Compound; Space group; Theory; Density of states within about 0.4 eV of the Fermi level [states/eV per atom]; Spin polarisation near the Fermi level [%]; Largest spin moment on one atom [μB]
MoVS3Te; P3m1; TM; 0.311; -34.33; 0.891